crystal & symmetry & system & functional & remark & result \\
\hline
W$_2$TiTaO$_8$ & Cm & keeping the W$_2$TiVO$_8$ lattice & DFT-r2SCAN & - & average nearest-neighbor distance 1.927 angstrom; average of the 6 shortest interatomic distances from the Ta site 1.998 angstrom \\
antiperovskite Ca$_3$SnO & - & +2.25% uniaxial deformation along [001] & CHGNet 0.3.0+D3(BJ) (machine-learned potential) & without LO-TO splitting & highest phonon wavenumber at q = 0 (without LO–TO splitting) 200 cm^-1 \\
ordered AlP$_{0.5}$As$_{0.5}$ & R3m & - & PET-OMat-S+D3(BJ) (machine-learned potential) & without LO-TO splitting & highest phonon wavenumber at q = 0 (without LO–TO splitting) 449 cm^-1 \\
BaNi$_2$B$_2$O$_7$ & Cmcm & - & PBE+U & - & net magnetic moment μ 0.00 Bohr magnetons per atom \\